DFT results

Within SCAN, cubic MnCoAgSn (space group #216) is found to have a calculated band gap of 0.00 eV.